formula & space group & system & functional & remark & total energy with respect to the P-3m1 configuration with 10% unlike-atom pairs [meV per atom] \\
\hline
WSTe & P-3m1, trigonal & P-3m1 configuration, 15% heteroatomic pairs & LDA & doubtful: it includes the strain energy of another functional's geometry & 6.754 \\